First-principles data

We ran HSE06 with 10% exact exchange on VFeLaCaO₆ (Pc) (share: 10) and found that its HSE06 band gap with 10% exact exchange is 0.00 eV.
When NiCu₃O₆ (P2/m) (share: 10) is calculated with HSE06 with 10% exact exchange, the HSE06 band gap with 10% exact exchange is 0.32 eV.